DFT results

r2SCAN predicts that a Ba atom occupying a Hf lattice site next to an O vacancy in monoclinic HfO2 [P21/c, monoclinic] (3-coordinate O site, mean O–Hf bond length 2.08 Å, spin-only moments 0 μB (charge 0) and 1 μB (charge -1)) has a ΔQ (0/-1) of 4.17 amu^½ Å and a maximum atomic displacement between charge states 0 and -1 of 0.38 Å.
r2SCAN gives an Y atom occupying a Ti lattice site in anatase TiO2 (M_tot = 1 μ_B at q = 0, M_tot = 0 μ_B at q = -1) (remark: the same atoms are lower as another defect) a ΔQ (0/-1) of 2.66 amu^½ Å and a maximum atomic displacement between charge states 0 and -1 of 0.21 Å.
r2SCAN gives a Cl atom occupying a C lattice site next to a vanadium atom occupying a Si lattice site in 4H-SiC (on the quasi-cubic site of C and the quasi-cubic site of Si, net spin 3 μB at charge +1 and 2 μB at charge 0) (remark: the spin is unsure) a ΔQ (+1/0) of 0.97 amu^½ Å and a maximum atomic displacement between charge states +1 and 0 of 0.14 Å.
r2SCAN gives an Al atom occupying a Si lattice site next to the H interstitial in low quartz (SiO2) (M_tot = 1 μ_B at q = +1, M_tot = 0 μ_B at q = 0) (remark: one charge would lose its carrier to a band; depends on the cell's size) a ΔQ (+1/0) of 1.14 amu^½ Å and a maximum atomic displacement between charge states +1 and 0 of 0.11 Å.